First-principles data

r2SCAN meta-GGA run on amorphous InGaZnO4 (cooled at 3 K/ps), O atom (bonded to 1 In, 1 Ga and 1 Zn at 1.79 to 2.10 Å), defect-free, quenched sample 3 (remark: such values missed their lab check; a learned potential made the glass) finished: C_Q (e²qQ/h) of ¹⁷O = 4.69 MHz, η (EFG) = 0.47